Calculated properties

Compound	Case	Functional	Remark	NQCC C_Q for Ga-71 [MHz]
low-density amorphous structure of InGaZnO4 at 5.53 grams per cubic centimetre	Ga atom (bonded to 4 O; 3.83 Å from the defect) at an O vacancy (charge 0; the missing O was bonded to 1 Ga and 2 Zn; nearest metals Zn at 1.7 Å, Ga at 1.9 Å, Zn at 2.5 Å, Zn at 3.3 Å and Ga at 3.8 Å)	LAK on r2SCAN geometries	such values missed their lab check; a learned potential made the glass; it may ionize in a larger cell	-9.5